DFT results

rev-vdW-DF2 run on SnAsSe3, two-dimensional (2D) nanosheet, bilayer, parallel stacking, Se over Se finished: vacuum work function = 5.39 eV
rev-vdW-DF2 run on TaNbCSe2, two-dimensional (2D) nanosheet, 180°-twisted bilayer, Se-on-C stacking (remark: doubtful) finished: vacuum work function = 5.21 eV
rVV10 run on MnSeTe, two-dimensional (2D) nanosheet, bilayer, 0° twist, Se atop Te (remark: doubtful) finished: vacuum work function = 4.64 eV
HISS run on Ni3GaTe2, sheet, two layers, turned 180°, Te over Ni (remark: doubtful) finished: vacuum work function = 4.69 eV
r2SCAN+D3(BJ) run on Ni2SnTe2, two-dimensional (2D) nanosheet finished: vacuum work function = 5.08 eV
rVV10 run on tantalum diselenide (TaSe2), two-dimensional (2D) nanosheet, bilayer, parallel stacking, Se over Se finished: vacuum work function = 4.84 eV
HSE03 run on InSb2Se, two-dimensional (2D) nanosheet, bilayer, 0° twist, Sb atop In (remark: doubtful) finished: vacuum work function = 5.36 eV
r2SCAN+D3(BJ) run on Co2AsTe2, two-dimensional (2D) nanosheet finished: vacuum work function = 4.71 eV